First-principles data

HSE06+D3(BJ) predicts that Hf2ZrSeTe5 (P3m1) (at 4 GPa) has an electronic density of states near the Fermi level (within about 0.2 eV) of 0.210 states/eV per atom.

r²SCAN gives LaFeIrSi2 (I-4m2) an electronic density of states near the Fermi level (within about 0.2 eV) of 0.494 states/eV per atom.

LDA gives TiMoN (P4/nmm) (on the lattice of HfMoN) an electronic density of states near the Fermi level (within about 0.2 eV) of 0.619 states/eV per atom.

WC predicts that SrCuIrGe2 (I-4m2) has an electronic density of states near the Fermi level (within about 0.2 eV) of 0.519 states/eV per atom.

HISS+SOC gives Ba2Rh (P-3m1) (on the lattice of Ba2Au) an electronic density of states near the Fermi level (within about 0.2 eV) of 0.669 states/eV per atom and a ⟨vF⟩ of 4.396 10⁵ m/s.

LDA gives Cd3SnSe2Te2 (Fmm2) an electronic density of states near the Fermi level (within about 0.2 eV) of 0.197 states/eV per atom.

LDA (VWN) predicts that Mo2IrSi3 (P4/mmm) (+3% biaxial strain in the (110) plane, other dimensions held) has an electronic density of states near the Fermi level (within about 0.2 eV) of 0.684 states/eV per atom.

PBEsol gives Hf6NiGe2 (P-62m) (-1% uniaxial strain along [0001]) an electronic density of states near the Fermi level (within about 0.2 eV) of 0.843 states/eV per atom, a strain energy of 0.583 meV/atom and a uniaxial normal stress (compression negative) of -1.034 GPa.